Mg2Ag2Zn in C2/m
functional: DFT (r2SCAN)
mean Bader basin volume (Mg): 6.7 Å³
mean Bader basin volume (Ag): 26.7 Å³
mean Bader basin volume (Zn): 21.2 Å³

β-RbSmMo2O8
functional: DFT (r2SCAN)
mean Bader basin volume (Rb): 27.1 Å³
mean Bader basin volume (Sm): 14.8 Å³
mean Bader basin volume (Mo): 10.1 Å³
mean Bader basin volume (O): 16.3 Å³

YTi2TaO8 in C2/m
functional: hybrid DFT (HSE06)
calculated least direct gap: 4.13 eV
calculated band gap with spin-orbit coupling: 3.95 eV
calculated least direct gap with spin-orbit coupling: 4.13 eV

TaW5Mo2 in Pbam
functional: DFT (r2SCAN)
nearest neighbours (W–Mo): 2.73 Å
nearest neighbours (W–W): 2.73 Å
nearest neighbours (Ta–Mo): 2.76 Å